MnCu2NiTe4 [P-42m, tetragonal]
functional: PET-OMat-S (machine-learned potential)
cell volume per atom: 24.5 Å³/atom